Computed values

We ran PET-OMat-S (machine-learned potential) on hcp yttrium (+0.5% equibiaxial strain in (0001)) (remark: without LO-TO splitting) and found that its highest optical phonon frequency at Γ is 144 cm^-1.

We ran PET-OMat-S (machine-learned potential) on AlB2-type magnesium diboride [P6/mmm, #191] ((11-20) biaxial strain, ε∥ = -2.4%, ε⊥ = 0) (remark: without LO-TO splitting) and found that its highest optical phonon frequency at Γ is 713 cm^-1.